Calculations on NbTi₃C₃N (space group Pm3̄m, #221) with DFT-r2SCAN yield a calculated density of 5.78 g/cm3, a signed distance to the hull of all other phases (positive above) of 10 meV atom⁻¹, an energy of cohesion of 7.18 eV/atom and a D(EF) of 0.31 per eV per atom. With r2SCAN+rVV10, we obtain for MgSb₂O₆ (space group P321, #150) a calculated density of 5.95 g/cm3, a signed distance to the hull of all other phases (positive above) of 29 meV atom⁻¹ and an energy of cohesion of 4.72 eV/atom. In the lab, MgSb2O6 (byströmite, P42/mnm) shows a density of 5.99 g/cm³ (calculated from X-ray cell). With r2SCAN+U, we obtain for La₂CrO₆ (lanthanum chromium oxide) (space group C2/c, #15) a calculated density of 5.51 g/cm3 and a signed distance to the hull of all other phases (positive above) of -81 meV atom⁻¹. Calculations on NaCaOF (space group P4/mmm) with DFT-r2SCAN yield a calculated density of 3.10 g/cm3, a signed distance to the hull of all other phases (positive above) of 57 meV atom⁻¹ and an energy of cohesion of 4.75 eV/atom. With DFT-r2SCAN, we obtain for Ni3Al2 (space group P-1) a calculated density of 6.67 g/cm3, a signed distance to the hull of all other phases (positive above) of 48 meV atom⁻¹, an energy of cohesion of 4.76 eV/atom and a D(EF) of 0.54 per eV per atom. With DFT-r2SCAN, we obtain for GeO₂ (space group Ia3̄d, #230) a calculated density of 3.68 g/cm3, a signed distance to the hull of all other phases (positive above) of 208 meV atom⁻¹ and an energy of cohesion of 4.80 eV/atom. In experiments on GeO2 (phase not stated), the density is 4.228 g/cm³ (298 K). In experiments on GeO2 (tetragonal, P42/mnm), the cohesive energy is 4.9919 eV per atom (0 K). With DFT-r2SCAN, we obtain for Ru₅GaAl₇ intermetallic (space group I4mm, #107) a calculated density of 7.18 g/cm3, a signed distance to the hull of all other phases (positive above) of 21 meV atom⁻¹, an energy of cohesion of 5.28 eV/atom and a D(EF) of 0.19 per eV per atom. With DFT-r2SCAN, we obtain for NiPd₂B (nickel palladium boride) (space group Pnma, #62) a calculated density of 10.10 g/cm3, an energy of cohesion of 4.92 eV/atom and a D(EF) of 0.438 per eV per atom. Calculations on K₂InGaS₄ (potassium indium gallium sulfide) (space group C2/c, #15) with DFT-r2SCAN yield a calculated density of 3.04 g/cm3, a signed distance to the hull of all other phases (positive above) of 1 meV atom⁻¹ and an energy of cohesion of 3.55 eV/atom. With DFT-r2SCAN, we obtain for Fe15Al32 (space group P4/mmm) a calculated density of 4.64 g/cm3, a signed distance to the hull of all other phases (positive above) of 22 meV atom⁻¹, an energy of cohesion of 4.16 eV/atom and a D(EF) of 0.16 per eV per atom. With DFT-r2SCAN, we obtain for SiO₂ (space group R3̄, #148) a calculated density of 1.94 g/cm3 and an energy of cohesion of 6.46 eV/atom. Experimentally, SiO2 (amorphous, fused quartz glass) has a density of 2.2 g/cm³ (293 K). Experimentally, SiO2 (phase not stated) has a cohesive energy of 6.43 eV per atom (heats of formation). Calculations on Mg₄MnTaN₆ (magnesium manganese tantalum nitride) (space group Fdd2, #43) with DFT-r2SCAN yield a calculated density of 5.81 g/cm3, a signed distance to the hull of all other phases (positive above) of 89 meV atom⁻¹, an energy of cohesion of 4.88 eV/atom and a D(EF) of 0.38 per eV per atom.